Task: estimate the HSE06 on r2SCAN geometries result for a Zn atom (bonded to 4 O; 2.55 Å from the defect) at interstitial H (charge -1; as H on metal; nearest metals Ga at 1.6 Å, Zn at 1.9 Å, Zn at 2.6 Å, Ga at 2.7 Å and Ga at 3.1 Å) in non-crystalline In–Ga–Zn oxide with [In]:[Ga]:[Zn] = 1:3:6 (remark: such values missed their lab check; a learned potential made the glass; usually not the lowest form at this charge).
Answer: C_Q(⁶⁷Zn) -18.4 MHz